Calculations on the bimolecular gas-phase exchange TiF4 + BBr3 → TiBrF3 + BBr2F with ωB97X-D3(BJ) yield a B-F distance (new bond in the second product) of 1.31 Å, a B-F Mayer bond order (new bond in the second product) of 1.29 and a Hirshfeld charge on the B in the second product of 0.20 e.
With r²SCAN+rVV10//rev-vdW-DF2, we obtain for the reaction SiI2CH3* → CH3* + SiI2* on Si/Ti-terminated C54-TiSi2(131) (axes a < b < c) (remark: not checked against measurements) a reaction energy (each species adsorbed separately) of 0.69 eV.
Calculations on a Zn atom (bonded to 4 O at 1.92 to 2.09 Å) in amorphous 1:2:1 indium-gallium-zinc oxide (quenched, defect-free, sample ID 7) with HSE06 on r²SCAN geometries (remark: such values missed their lab check; a learned potential made the glass) yield a quadrupole coupling C_Q of ⁶⁷Zn of -23.4 MHz.
Calculations on the breaking of the V-O bond in a cluster model of V2O5, VO(OH)2-OVO(OH)2, by HF with H3O⁺ participation in the aqueous phase (extra explicit H2O: 3, etchant: 1 mol/L, preassociated, pathway: metal binds incoming ligand first) with ωB97M-V/SMD//B3LYP-D4 (remark: this method missed its lab check; the metal has fewer neighbors than in many solids, so may react far more easily than its film; the metal may hold too few waters; ωB97M-V's barriers on metals are below measured ones; forms with a further bridge, which can be much lower, were left out) yield a gas-phase electronic part of the Gibbs energy barrier at 25 °C of -84.4 kJ/mol, a continuum solvation part of the Gibbs energy barrier at 25 °C of 55.3 kJ/mol, a zero-point part of the Gibbs energy barrier at 25 °C of 11.4 kJ/mol and a thermal enthalpy part of the Gibbs energy barrier at 25 °C of -2.3 kJ/mol.